Calculated properties

Compound  Symmetry  Case  Functional  Remark  Surface energy [J/m²]
Os8 Sc3 Sn2 Ta3  Pm-3m  (110) face  r2SCAN+rVV10  -  2.78
B11 Ba4 F1 O20  Cmc21  (100) face  r2SCAN  -  0.58
cubic perovskite BaMoO3  Pm-3m  (210) surface  r2SCAN  -  1.47
In4 Pd1 Rh3  Im-3m  (110) face  r2SCAN+rVV10  -  1.31
Ta3Ni4Be2Si2  Immm  (121) surface, no spin  r2SCAN  -  2.26
Be1 Li1 Pt2  Fm-3m  (110) face  PBEsol  -  1.92
Bi6 K5 Te12  R-3m  (0001) face  r2SCAN+rVV10  -  0.22
Sb2 Se5 Te1  Cmcm  (110) face  r2SCAN+rVV10  -  0.14
Be4 S1 Se3  P63mc  (10-10) face  r2SCAN  -  0.52
C9 Cr2 P4 Si9  R3m  (11-26) face, spin-restricted  r2SCAN  may be polar  2.65
Al2 In1 O6 Sc1  R3  (11-20) face  r2SCAN  -  1.67
Al8 N1 Na7 O15 Sr1  P1  (111) face  r2SCAN  -  1.34
B4 V3  Immm  (001) face  r2SCAN  -  3.80
Hf3TiO6  Cmm2  (001) surface  r2SCAN  -  1.44
La1 Pd2 Sb2  P4/nmm  (100) face  r2SCAN  -  0.79
inverse spinel CuGa2O4  Imma  (001) face  r2SCAN+U+rVV10  -  1.44